First-principles data

- 4H-SiC, substitutional manganese impurity at the silicon site (Mn_Si), 4H polytype, charge +1, spin 1, on the hexagonal site of Si, about C3v symmetry, nucleus: Si with 4 C at 1.88 to 1.90 Å, 3.1 Å from the atom with the most spin, mean of 9 alike: PBEsol on HSE06 geometries (remark: may be spin-contaminated; the isotropic part lacks core polarization) isotropic ²⁹Si hyperfine coupling a -12.5 MHz, axial ²⁹Si hyperfine coupling b (A∥ = a + 2b) -1.35 MHz
- SiCl3I* → SiCl2I* + Cl* on Si-terminated TiSi(210) (b < c < a): rev-vdW-DF2 (remark: not checked against measurements) reaction energy (each species adsorbed separately) -1.80 eV
- cyclo[CH(SiI3)CHCHCHCH] adsorbed on Si-terminated Mo3Si(110): RPBE//rev-vdW-DF2 (remark: the same calculation in rev-vdW-DF2 missed its lab check) adsorption energy (negative if bound) -0.58 eV, formation energy (against HI(g), SiH4(g), CH4(g) and H2(g)) 4.29 eV
- fourth intermediate in the aqueous cleavage of the Si-N bond of Si(NH2)2F-NH2 (a cluster model of silicon nitride) by HF with H3O⁺, 3 further explicit waters, etchant at 1 mol/L, its parts already together, associative path; at this point: adduct: ωB97M-V/SMD//B3LYP-D4 Si-N Wiberg bond order (bond to the leaving group) 0.66, intrinsic atomic orbital charge on the central Si 1.86 e, intrinsic atomic orbital charge on the leaving N -1.01 e, Si-O Wiberg bond order (new bond) 0.44
- the reaction Mo(NH)Br* → MoNBr* + H* on Mo/N-terminated β-Mo2N(001): r²SCAN+rVV10//rev-vdW-DF2 (remark: the same calculation in rev-vdW-DF2 missed its lab check) activation barrier from the adsorbed reactant 1.08 eV
- SiFCH3* dissociation to SiCH3* + F* at the (110) surface of molybdenum: harmonic transition-state theory on rev-vdW-DF2 (remark: this method missed its lab check on barriers) log10 of the forward rate constant in s⁻¹ (200 °C) 11.1, log10 of the forward rate constant in s⁻¹ (300 °C) 11.4, log10 of the forward rate constant in s⁻¹ (400 °C) 11.7, log10 of the backward rate constant in s⁻¹ (300 °C, per site at unit coverages) 6.1
- amorphous InGaZnO4 of low density (5.53 g/cm³), Zn atom (neighbours O at 1.89, 1.93, 1.94 and 2.19 Å; nearest metal Ga at 2.77 Å; 2.83 Å from the defect) at an O vacancy (charge +2; the missing O was bonded to 1 In, 2 Ga and 1 Zn; nearest metals Ga at 2.1 Å, Ga at 2.2 Å, In at 2.5 Å, Zn at 2.8 Å and Ga at 3.7 Å): LAK ΔSCF on r²SCAN geometries (remark: not checked against measurements; a learned potential made the glass; without the cell's charged background, about 0.2 eV higher per unit of positive charge) core-level Zn 2p binding-energy shift (relative to its element's mean in the defect-free film) 0.59 eV
- the gas-phase dissociative ionization e⁻ + B(SiMe3)Cl2 → BCl2⁺ + SiMe3 + 2 e⁻: B2GP-PLYP-D3(BJ)//ωB97X-D3(BJ) (remark: not checked against measurements) thermochemical threshold energy at 0 K 11.10 eV
- zinc-blende GaAs, native arsenic interstitial (As_i), Q = 0, S = 1/2, point group ~Cs: DD-PBE0 on HSE06 geometries net spin on all the As atoms 0.82 electrons, net spin on all the Ga atoms 0.18 electrons
- cluster of 5 Mo atoms on the bare (010) surface of α-MoO3, not reacted with the substrate: r²SCAN+rVV10 (remark: this method missed its lab check; an atom lies within the surface; a larger cell may hold a lower, longer shape) energy of the heaped or upright form less the flat-lying form -0.64 eV
- amorphous Si3N4 with 4.3 NH2 and 4.3 NH per nm², reaction N-H* + Ru(tmm)(CO)3 → N-Ru(CO)3(tmm·H)* (Ru(tmm)(CO)3 = tricarbonyl(trimethylenemethane)ruthenium) at a full inhibitor layer of butyltrihydroxysilane (bound by Si(nBu)(OH)3 + NH2* → SiC4H11O3* + NH3; 3.4 per nm²), less one molecule per cell,, 1.16 nm² cell: HSE06-D3(BJ)//r²SCAN+rVV10 (remark: not checked against measurements; its edge-sharing tetrahedra may be unusually reactive; one patch of a glass that a learned potential made; the reference layer relaxed to a lower form; the slab has a lower form) transition-state energy (relative to the separated reactants) 1.41 eV, activation barrier (from the adsorbed state) 2.11 eV, shift of the transition-state energy by the inhibitor (inhibited less uninhibited surface, each at its best site) 1.06 eV, reaction energy (from the separated reactants to the adsorbed products) 0.72 eV
- anatase cell of 16 TiO2 units with magnesium replacing 1 of the titanium atoms and 2 H in the interstices, lowest-energy configuration found, zero stress: PBEsol (remark: the same calculation in r2SCAN+rVV10 missed its lab check; the rutile cell can't hold a distortion that may lower it; these methods wrongly put other TiO2 phases below rutile) energy relative to the rutile phase -33.5 meV per formula unit
- distorted form of the adsorbate-free c-TaN(100) surface, C atom (bonded to 3 H and C; one of 2 alike) of intact adsorbed iPrOH, adsorbed at an areal density of 0.65/nm²: PBEsol ΔSCF on r²SCAN+rVV10 geometries (remark: its lab check passed, but had no case like this; the thin slab distorts; the surface is metastable, as it has a lower form; the slab is probably too thin, so it may be 0.4 eV off; the hole is probably overscreened in this small cell) core-level C 1s binding energy (from the Fermi level, calibrated to one measured line) 286.11 eV
- Si3N4 on the polar faces of Al0.25Ga0.75N, N atom (bonded to 1 H at 1.01 Å, 1 Al at 1.89 Å and 2 Ga at 1.93 to 1.95 Å; 1.0 Å into the Al0.25Ga0.75N from the interface at the N face (000-1) of Al0.25Ga0.75N) in a stack: r²SCAN ΔSCF on HSE06 geometries (remark: atoms' shifts narrowly missed their lab check; one small model of the interface) core-level N 1s binding-energy shift (relative to the mean line inside the Al0.25Ga0.75N) 0.86 eV
- bare TiN(100), reaction MeSH → CH3S* + H* (by C-H scission, with the H going to the surface's N; MeSH = methanethiol), 1.16 nm² cell: optB88-vdW//r²SCAN+rVV10 (remark: r2SCAN+rVV10 missed its lab check on barriers) activation barrier (from the adsorbed state) 1.32 eV, transition-state energy (relative to the separated reactants) 0.53 eV
- Cu(111) (clean surface), tetrakis(dimethylamido)hafnium adsorbed on a full inhibitor layer of acetic acid (bound by AcOH → C2H3O2* + ½ H2; 6.7 per nm²), less one molecule per cell,, 1.48 nm² supercell: r²SCAN+rVV10 (remark: not checked against measurements) molecular adsorption energy (negative if bound) -0.89 eV